Computed values

Compound  Case  Method  Remark  log10 of the relative uptake rate on W(110) versus SiO₂ at 150 °C  log10 of the relative uptake rate on W(110) versus SiO₂ at 250 °C
bare W(110) versus amorphous SiO2 with 4.1 OH per nm²  initial uptake of tris(dimethylamino)silane after the inhibitor (dimethylamino)trimethylsilane (100 Pa; a layer with a one-molecule gap in each cell wherever it stays), precursor at 10 Pa  transition-state theory on optB88-vdW//r²SCAN+rVV10 (no better than guessing on published processes)  r2SCAN+rVV10 missed its lab check on sticking probabilities; first steps on ideal surfaces, not a film's selectivity; one patch of a glass that a learned potential made; the slab has a lower form; this approach missed its lab check on selectivity; uptake on SiO2 is rough; uptake on W(110) is rough  7.9  7.8